According to HSE06, a Ba atom occupying a Nb lattice site in niobium monosulfide in P3m1, trigonal (1-in-18 replacement) has a substitution energy of 2.68 eV. At the r²SCAN level, a Ga atom occupying a Zn lattice site in La6Ru2Zn in C2/m, monoclinic (1-in-4 replacement) shows a substitution energy of -0.62 eV. At the PBEsol level, a thin (001)-oriented layer of PtNi2 (thickness of about 11 Å, with substitution of the outermost Ni by Fe) shows a theoretical band gap of 0.00 eV. According to SCAN, InAl5P6 in C222 has a theoretical widest gap near the Fermi level of 1.946 eV and a theoretical gap between filled and empty levels of 1.946 eV.